Simulation summary

amorphous GaZnO_x (Ga/Zn = 5/1), Ga atom (bonded to 4 O; 3.25 Å from the defect) at an O vacancy holding one H (charge -1; as H on metal; the missing O was bonded to 3 Ga; nearest metals Ga at 1.6 Å, Ga at 1.7 Å, Ga at 2.2 Å, Ga at 3.2 Å and Ga at 3.3 Å); LAK on r2SCAN geometries (remark: such values missed their lab check; a learned potential made the glass; metals trap two of the electrons; the sign means little, as η is near 1); ⁷¹Ga quadrupole coupling C_Q (eQV_zz/h): -18.9 MHz
amorphous In-Ga oxide (In:Ga = 1:5), Ga atom (bonded to 4 O at 1.80 to 1.86 Å), defect-free, quenched sample 4; r²SCAN (remark: such values missed their lab check; a learned potential made the glass); ⁷¹Ga quadrupole coupling C_Q (eQV_zz/h): -20.1 MHz; electric field gradient asymmetry parameter: 0.38